Computed values

Within HSE06, a germanium-for-tellurium substitution in alpha-TeO$_2$ (P4$_1$2$_1$2) is found to have a shortest Ge–O bond length, q = 0 of 1.72 angstrom, a distance of the Ge atom from the lattice site, charge 0 of 0.51 angstrom, a shortest Ge–O bond length, q = -2 of 1.91 angstrom and a distance of the Ge atom from the lattice site, charge -2 of 0.02 angstrom.